{"compound": "parascandolaite (potassium magnesium fluoride)", "method": "LDA", "calculated band gap E_g [eV]": 7.06}